Calculated properties

formula & space group & system & functional & remark & result \\
\hline
gas-phase dissociative electron attachment e⁻ + C6H5F → Ph + F⁻ & - & parent molecule: fluorobenzene & r2SCAN-D4//ωB97X-D3(BJ) & not checked against measurements & thermochemical threshold energy at 0 K 2.03 eV \\
amorphous In-Ga-Zn oxide (In:Ga:Zn = 4:2:3) & - & O atom (bonded to 3 In and 1 Zn at 2.06 to 2.21 Å), defect-free, quenched sample 5 & LAK on r2SCAN geometries & such values missed their lab check; a learned potential made the glass & quadrupole coupling C_Q of ¹⁷O -1.89 MHz \\
the reaction AlH3* + RhCl3* → AlH3Cl* + RhCl2* on Al/Rh-terminated RhAl(110) & - & - & harmonic transition-state theory on r2SCAN+rVV10//rev-vdW-DF2 & the same calculation in rev-vdW-DF2 missed its lab check on barriers; no saddle, as the path falls straight to the products & log10 of the forward rate constant in s⁻¹ (200 °C, per site at unit coverages) 12.3; log10 of the forward rate constant in s⁻¹ (300 °C, per site at unit coverages) 12.4; log10 of the forward rate constant in s⁻¹ (400 °C, per site at unit coverages) 12.5; log10 of the backward rate constant in s⁻¹ (300 °C, per site at unit coverages) 4.2 \\
benzaldehyde adsorbed on amorphous SiO2 with 2.1 OSiMe3 and 2.1 OH per nm² & - & coverage 0.69 per nm², reacted: C8H9O (with CH3 from the surface, on Si) & HSE06-D3//r2SCAN+rVV10 & not checked against measurements; one small patch, and a learned potential made the glass; the surface is metastable, as it has a lower form; other products may be lower & reactive adsorption energy from the gas (negative if exothermic) -1.92 eV \\
the reaction Al(C2H5)2(Cp)* → Al(C2H5)(Cp)* + C2H5* on Al/Sc-terminated Al3Sc(111) & - & - & RPBE//rev-vdW-DF2 & - & energy of the transition state relative to the gas-phase reactant 0.58 eV \\
MoP & P-6m2 & free-standing 0.8 nm thick (0001) film, 5 atomic layers, both faces Mo-terminated, with 5.5 F atoms/nm² adsorbed in an ordered layer on the top face, 300 K, current along [11-20] & PBEsol on rescaled r2SCAN geometries & not checked against measurements & ballistic conductance per width (Fermi level shifted by -0.2 eV) 8.15 G₀/nm; ballistic conductance per width (Fermi level shifted by -0.1 eV) 7.44 G₀/nm; ballistic conductance per width (Fermi level shifted by +0.1 eV) 5.72 G₀/nm; ballistic conductance per width (Fermi level shifted by +0.2 eV) 5.33 G₀/nm \\
O$_2$ on hydroxylated m-HfO$_2$ (-111) with 2.3 on-top OH, 2.3 bridging OH and 2.3 co-adsorbed H$_2$O molecules per nm² & - & 0.76 intact molecules per nm² & rev-vdW-DF2//r2SCAN+rVV10 & not checked against measurements & adsorption energy (negative if bound) -0.16 eV \\
Hf$_{0.5}$Zr$_{0.5}$O$_2$, tetragonal, S.G. P42/nmc, 12.5% of cation sites occupied by Ce & - & polar-phase (111) in-plane lattice, ε$_∥$ = 0%, this phase in its lowest-energy epitaxial orientation, single quasirandom Hf$_{14}$Zr$_{14}$Ce$_4$O$_{64}$ supercell & r2SCAN+rVV10 & the tetragonal cell is distorted, and is tetragonal only on average & volume per cation site 34.27 Å³; mean in-plane stress (positive if tensile) -0.3 GPa \\
POF$_3$ adsorbate on Ir(111) & - & - & RPBE//rev-vdW-DF2 & the same calculation in rev-vdW-DF2 missed its lab check & adsorption energy (negative if bound) 0.57 eV; formation energy (against H2O(g), PH3(g), HF(g) and H2(g)) -0.65 eV \\
clean Ru(0001) vs. a-Si$_3$N$_4$, σ(NH$_2$) = 4.3 nm⁻², σ(NH) = 4.3 nm⁻² & - & initial uptake of tricarbonyl(2,3-dimethylbutadiene)ruthenium after the inhibitor butanal (100 Pa; a full layer wherever it stays), p$_{precursor}$ = 10 Pa & transition-state theory on optB88-vdW//r2SCAN+rVV10 (no better than guessing on published processes) & r2SCAN+rVV10 missed its lab check on sticking probabilities; first steps on ideal surfaces, not a film's selectivity; one patch of a glass that a learned potential made; the limits are for a further step that takes 1 s or no time; the slab has a lower form; this approach missed its lab check on selectivity; uptake on Ru(0001) may be too high & lower limit of log10 of the uptake rate on Ru(0001) over that on Si3N4 (350 °C) -1.8; upper limit of log10 of the uptake rate on Ru(0001) over that on Si3N4 (350 °C) -0.5 \\
hydrogenated amorphous carbon (a-C:H, 36 at.% H, C$_{96}$H$_{54}$ cell) & - & one HF molecule, diffusion bottleneck of a single cell, 26-atom C ring, center 1.44 Å from the nearest atom of the guest-free host, shortest contact d(H–C) = 1.64 Å & rev-vdW-DF2 on r2SCAN+rVV10 geometries & not checked against measurements; the glass is a bond-switching model & barrier to permeation (highest point of the easiest path through the glass, relative to the free gas) 0.97 eV; barrier to diffusion (highest point of the easiest path through the glass, relative to the lowest site) 1.35 eV \\
amorphous oxide of In and Ga in the atomic ratio 1:1 & - & O atom (bonded to 1 In and 2 Ga; 3.92 Å from the defect) at interstitial H (charge +1; as a hydroxyl; nearest metals Ga at 2.3 Å, Ga at 2.3 Å, Ga at 2.5 Å, Ga at 2.9 Å and In at 3.2 Å) & LAK on r2SCAN geometries & such values missed their lab check; a learned potential made the glass & quadrupole coupling C_Q of ¹⁷O 4.66 MHz \\
the reaction CCCCC* → CCC* + C2* on Si-terminated IrSi(011) (axes b < a < c) & - & - & optB88-vdW//rev-vdW-DF2 & not checked against measurements & reaction energy (each species adsorbed separately) 0.46 eV \\
otherwise H-passivated Si(001)-2×1 surface & - & reaction SiHCl3(g) → SiCl3* + H* (dissociative adsorption) at neighbouring atoms of two dimers in one row (bare Si and bare Si), periodic surface cell, 2.36 nm² & transition-state theory on HSE06-D3(BJ)//r2SCAN+rVV10 & r2SCAN+rVV10 missed its lab check on barriers & log10 of the rate of crossing the barrier in s⁻¹ (from the gas at 1 Torr, per free site, 600 °C) 4.2; log10 of the rate of crossing the barrier in s⁻¹ (from the gas at 1 Torr, per free site, 800 °C) 3.9; log10 of the rate of crossing the barrier in s⁻¹ (from the gas at 1 Torr, per free site, 1000 °C) 3.7; log10 of the rate constant of crossing the barrier in s⁻¹ (from the adsorbed state, 400 °C) 12.0; log10 of the rate constant of crossing the barrier in s⁻¹ (from the adsorbed state, 600 °C) 12.1; log10 of the rate constant of crossing the barrier in s⁻¹ (from the adsorbed state, 800 °C) 12.2 \\
COOH* dissociation into CO$_2$* and H* on the Si-terminated C49-TiSi$_2$(021) surface (a < c < b) & - & - & optB88-vdW//rev-vdW-DF2 & the same calculation in rev-vdW-DF2 missed its lab check & activation barrier from the adsorbed reactant 0.75 eV \\
O$_2$ adsorbate on the clean (0001) surface of ruthenium & - & coverage 0.99 per nm², reacted: split into 2 × O (on Ru), 1 O-O bond opened & rev-vdW-DF2 & the same calculation in r2SCAN+rVV10 missed its lab check; other products may be lower & reactive adsorption energy from the gas (negative if exothermic) -5.84 eV \\
AsH$_3$ adsorbed on β-Si$_3$N$_4$(0001) carrying 6.0 F atoms and 6.0 NH groups per square nanometre & - & 0.67 intact molecules per nm² & r2SCAN+rVV10 & not checked against measurements & adsorption energy (negative if bound) -0.28 eV \\
gas-phase reaction SiMe2(OMe)2 + H2O → SiMe(OH)(OMe)2 + CH4 & - & - & ωB97M-V//PBE0-D3(BJ) & not checked against measurements; the barrier from the reactants' complex may be much higher & activation enthalpy at 298 K (one step, from separated reactants) 170.9 kJ/mol; Gibbs energy of activation at 298 K and 1 bar (one step, from separated reactants) 222 kJ/mol; Gibbs energy of activation at 500 K and 1 bar (one step, from separated reactants) 256 kJ/mol; Gibbs energy of activation at 700 K and 1 bar (one step, from separated reactants) 288 kJ/mol \\
surface reaction CH$_3$N(CH$_2$)NH$_2$_ads → CH$_3$NCH$_2$_ads + NH$_2$_ads over Mo(110) & - & - & harmonic transition-state theory on optB88-vdW//rev-vdW-DF2 & the same calculation in rev-vdW-DF2 missed its lab check on barriers & log10 of the forward rate constant in s⁻¹ (200 °C) 10.8; log10 of the forward rate constant in s⁻¹ (300 °C) 11.3; log10 of the forward rate constant in s⁻¹ (400 °C) 11.6; log10 of the backward rate constant in s⁻¹ (300 °C, per site at unit coverages) -10.7 \\
perovskite SrTiO3 with 2 Y for Sr and 2 Al for Ti in 8 formula units & - & one quasi-random cell, stress-free, space group P1, pseudocubic axes a ≤ b ≤ c & DFT (PBEsol) & not checked against measurements; omits the quantum motion that keeps real SrTiO3 non-polar; includes local shifts around the defects & mean polar displacement of Ti along a 0.015 Å; mean polar displacement of Ti along b 0.035 Å; mean polar displacement of Ti along c 0.062 Å \\
Hf$_{0.5}$Zr$_{0.5}$O$_2$, tetragonal, S.G. P42/nmc, 6.25% of cation sites occupied by Ce & - & polar-phase (001) in-plane lattice, ε$_∥$ = -3%, this phase in its lowest-energy epitaxial orientation, single quasirandom Hf$_{15}$Zr$_{15}$Ce$_2$O$_{64}$ supercell & DFT (PBEsol) & the same calculation in r2SCAN+rVV10 missed its lab check & mean static permittivity (at fixed strain) 46.2; static permittivity normal to the film (at fixed strain, with its fourfold axis along the film's normal) 19.9; lowest principal static permittivity (at fixed strain) 19.9; middle principal static permittivity (at fixed strain) 51.4; highest principal static permittivity (at fixed strain) 67.4 \\
dissociative electron ionisation of an isolated YCl$_2$(NCO) molecule into YCl$_2$⁺, neutral NCO and 2 outgoing electrons & - & - & r2SCAN-D4//ωB97X-D3(BJ) & not checked against measurements & thermochemical threshold energy at 0 K 11.74 eV \\
MoO$_2$* → MoO* + O* on the Mo/N-terminated β-Mo$_2$N(001) surface & - & - & harmonic transition-state theory on r2SCAN+rVV10//rev-vdW-DF2 & the same calculation in rev-vdW-DF2 missed its lab check on barriers & log10 of the forward rate constant in s⁻¹ (200 °C) -7.9; log10 of the forward rate constant in s⁻¹ (300 °C) -4.2; log10 of the forward rate constant in s⁻¹ (400 °C) -1.6; log10 of the backward rate constant in s⁻¹ (300 °C, per site at unit coverages) 10.0 \\
non-crystalline InGaZnO$_4$ & - & Ga atom (neighbours O at 1.85, 1.87 and 1.92 Å; nearest metal Zn at 3.12 Å; 1.91 Å from the defect) with the most spin in its sphere at an O vacancy holding one H (charge 0; as H on metal; the missing O was bonded to 2 Ga and 1 Zn; nearest metals Zn at 1.8 Å, Ga at 1.9 Å, Ga at 1.9 Å, Zn at 3.2 Å and In at 3.3 Å) & HSE06 on r2SCAN geometries & not checked against measurements; a learned potential made the glass; it may ionize in a larger cell; this method's Ga and In couplings were 30 to 70% too small in two measured radicals; the isotropic part lacks core polarization; this form is never the stable one in HSE06 & isotropic ⁶⁹Ga hyperfine coupling 3287 MHz; principal ⁶⁹Ga hyperfine value (smallest in size) 3209 MHz; principal ⁶⁹Ga hyperfine value (middle in size) 3210 MHz; principal ⁶⁹Ga hyperfine value (largest in size) 3442 MHz \\
Mo$_3$Al & Pm-3n, #223 & Al_Mo–V_Mo defect complex & PBEsol + transition-state theory with r2SCAN vibrations & the same calculation in r2SCAN missed its lab check on diffusion in compounds & log10 of the defect's own diffusion coefficient in cm²/s at 300 °C -30.0 \\
TiN (100), bare & - & MoCl5 adsorbed on a full inhibitor layer of pyridine (bound by pyridine → C5H4N* + ½ H2; 4.5 per nm²), less one molecule per cell,, simulation cell cross-section 1.78 nm² & rev-vdW-DF2//r2SCAN+rVV10 & not checked against measurements & molecular adsorption energy (negative if bound) -2.45 eV \\
CCHCHCHCHC adsorbate on Rh(111) & - & - & r2SCAN+rVV10//rev-vdW-DF2 & the same calculation in rev-vdW-DF2 missed its lab check; the slab's lower magnetic state isn't used & formation energy (against CH4(g) and H2(g)) 6.00 eV \\
amorphous oxide of In and Zn in the atomic ratio 1:3 & - & O atom (neighbours Zn at 1.91 Å (which has 3 O), Zn at 1.97 Å (4 O), Zn at 1.99 Å (4 O), In at 2.42 Å (6 O); 2.49 Å from the defect) at an O vacancy holding two H (charge +1; as two H on metals; the missing O was bonded to 2 In and 2 Zn; nearest metals Zn at 1.8 Å, Zn at 2.4 Å, In at 2.5 Å, In at 2.6 Å and Zn at 2.7 Å) & DFT (r2SCAN) & a learned potential made the glass; the structure isn't a minimum in HSE06; this form is never the stable one in HSE06 & isotropic ¹⁷O hyperfine coupling -27.0 MHz; principal ¹⁷O hyperfine value (smallest in size) -2.6 MHz; principal ¹⁷O hyperfine value (middle in size) -2.8 MHz; principal ¹⁷O hyperfine value (largest in size) -75.7 MHz \\
free-standing (100) film of 3 cation layers cut from body-centred tetragonal (P42/mnm) AlN & - & 5.3 x 5.3 x 3.1 Å reference cell for hkl, uncovered surfaces & HSE06 on r2SCAN+rVV10 geometries & this method missed its lab check; the k-mesh can miss a band edge & ionisation energy (from the bulk band edge, mean of both faces) 6.56 eV \\
gaseous ZrCpH3⁺ & - & doublet, rearranged, cation of: (cyclopentadienyl)trihydridozirconium & ωB97X-D3(BJ) & - & Hirshfeld charge on the Zr atom 0.78 e; Hirshfeld spin population on the Zr atom 0.79 \\
Ta_Mo + H adatom pair in a suspended 2H-MoS$_2$ monolayer & - & - & rev-vdW-DF2 & the same atoms are lower as another defect; not checked against measurements & formation energy when neutral (from bcc Ta, H2 gas and bcc Mo) -0.02 eV \\
lutetium monosilicide & Cmcm, #63 & migration of a lattice Si atom into a neighboring V_Si site, d = 3.75 Å, Δ(x, y, z) = (0, 0, -1) in fractional coordinates & r2SCAN + a wind-force scattering model & this method missed its lab check; its sign is often wrong in transition metals & electron-wind coefficient K, the wind's effective charge times the resistivity (negative if pushed along the electron flow) (current along the jump) -141 μΩ cm \\